Calculated properties

compound	symmetry	system	functional	remark	result
Pd4AuCuSn4	Pm	uniaxial [010] strain of +3.6%	HSE	doubtful	E_strained − E_unstrained 7.747 meV per atom
CoPtIr2Ge2Si6	Pm	under biaxial strain of -2% in the (001) plane	MACE-MPA-0 (machine-learned potential)	-	E_strained − E_unstrained 5.942 meV per atom; mean in-plane stress (negative in compression) -3.032 GPa
Ba3SrMg2Si4O14	Cm	uniaxial [010] strain of +1%	rigid-ion Morse (force field)	-	E_strained − E_unstrained 0.478 meV per atom; uniaxial normal stress (compression negative) 0.985 GPa
TaPd	P4/nmm	+2% strain along [100], no Poisson relaxation	EAM (force field)	-	E_strained − E_unstrained 4.166 meV per atom; uniaxial normal stress (compression negative) 3.837 GPa
La4NiO8	Cmmm	+1% uniaxial strain along [001]	GGA-PBEsol	-	E_strained − E_unstrained 0.524 meV per atom; uniaxial normal stress (compression negative) 1.345 GPa
B-tantalum pentoxide	-	uniaxial [100] strain of -1.5%	r²SCAN	-	E_strained − E_unstrained 2.464 meV per atom; uniaxial normal stress (compression negative) -4.138 GPa
titanium diselenide	P6_3mc	under biaxial strain of +1.6% in the (0001) plane	rev-vdW-DF2	-	E_strained − E_unstrained 3.531 meV per atom; mean in-plane stress (negative in compression) 1.818 GPa
CuZr2Sb3	P-4m2	+2% biaxial strain in the (001) plane, other dimensions held	SevenNet-l3i5 (machine-learned potential)	-	E_strained − E_unstrained 8.422 meV per atom; mean in-plane stress (negative in compression) 2.742 GPa
L12 PtNi3	Pm-3m	shear strain of +3.6% between the [110] and [001] directions	PET-OMat-S (machine-learned potential)	-	E_strained − E_unstrained 5.764 meV per atom; shear stress σs 4.240 GPa
Ni3Al5	C2/m	under biaxial strain of +3% in the (001) plane	PET-OMat-S (machine-learned potential)	-	E_strained − E_unstrained 9.428 meV per atom; mean in-plane stress (negative in compression) 3.630 GPa
InGaAl3Sb5	Cm	-0.8% biaxial strain in the (001) plane	PET-OMat-S+D3(BJ) (machine-learned potential)	-	E_strained − E_unstrained 0.914 meV per atom; mean in-plane stress (negative in compression) -0.608 GPa
Sr2Zn4Ga3Sn	P-4m2	under biaxial strain of -2.4% in the (110) plane	PET-OMat-S (machine-learned potential)	-	E_strained − E_unstrained 7.178 meV per atom; mean in-plane stress (negative in compression) -2.196 GPa
cinnabar-type mercury selenide	-	shear strain of +1.2% between the [11-20] and [1-100] directions	PET-OMat-S+D3(BJ) (machine-learned potential)	-	E_strained − E_unstrained 0.164 meV per atom; shear stress σs 0.182 GPa
TaNbW6	P4/mmm	under biaxial strain of +3% in the (001) plane	GGA-PBEsol	-	E_strained − E_unstrained 44.00 meV per atom; mean in-plane stress (negative in compression) 15.01 GPa
Ca2PbCl6	P-31m	+1.5% biaxial strain in (0001), no Poisson relaxation	vdW-DF-cx	-	E_strained − E_unstrained 2.219 meV per atom; mean in-plane stress (negative in compression) 0.792 GPa
W2CoAl3	R-3m	+3% biaxial strain in (0001), no Poisson relaxation	PET-OMAD-S (machine-learned potential)	-	E_strained − E_unstrained 34.36 meV per atom; mean in-plane stress (negative in compression) 13.73 GPa
Cd5SSeTe3	Cm	+4.5% biaxial strain in the (001) plane	GGA-PBEsol	doubtful: two programs disagree under PBEsol	E_strained − E_unstrained 15.99 meV per atom
AuCu3	I4/mmm	uniaxial [001] strain of +1.5%	EAM (force field)	-	E_strained − E_unstrained 0.760 meV per atom; uniaxial normal stress (compression negative) 1.274 GPa
Nb2RuIrO8	Imm2	+1.5% biaxial strain in (001), no Poisson relaxation	MACE-MPA-0 (machine-learned potential)	-	E_strained − E_unstrained 8.090 meV per atom; mean in-plane stress (negative in compression) 7.151 GPa
Bi2TeI	R-3m	under biaxial strain of -1.6% in the (0001) plane	SevenNet-l3i5+D3(BJ) (machine-learned potential)	-	E_strained − E_unstrained 2.285 meV per atom; mean in-plane stress (negative in compression) -0.632 GPa
cubic antiperovskite Ca3GeO	Pm-3m	+2% biaxial strain in the (001) plane	WC	-	E_strained − E_unstrained 6.915 meV per atom; mean in-plane stress (negative in compression) 2.673 GPa
Fe4Co3PdB4	Amm2	+5.4% shear strain between [100] and [010]	PET-OMat-S (machine-learned potential)	-	E_strained − E_unstrained 8.437 meV per atom; shear stress σs 5.384 GPa
Cu4Ag3Sn3	P3m1	-4.5% biaxial strain in (0001), no Poisson relaxation	SevenNet-l3i5 (machine-learned potential)	-	E_strained − E_unstrained 46.34 meV per atom; mean in-plane stress (negative in compression) -9.593 GPa
B20 chromium monogermanide	P2_13	+1.5% strain along [111], no Poisson relaxation	SevenNet-l3i5 (machine-learned potential)	-	E_strained − E_unstrained 2.194 meV per atom; uniaxial normal stress (compression negative) 3.408 GPa